Compound, Symmetry, Functional, Result
Ca7W4O19, C2/m, DFT-r2SCAN, theoretical density 6.04 g/cm^3; decomposition energy ΔEd (compound minus competing phases) 75 meV per atom; E_coh 6.24 eV per atom
orthorhombic calcium titanium oxide (CaTi2O5), Pmmn, DFT-r2SCAN, theoretical density 3.49 g/cm^3; decomposition energy ΔEd (compound minus competing phases) 24 meV per atom; E_coh 6.59 eV per atom
MoO2(NO3)2, P21/c, r²SCAN+rVV10, theoretical density 2.89 g/cm^3; decomposition energy ΔEd (compound minus competing phases) -8 meV per atom; E_coh 4.39 eV per atom
LiNdS2, P21/c, r²SCAN+rVV10, theoretical density 4.37 g/cm^3; decomposition energy ΔEd (compound minus competing phases) 7 meV per atom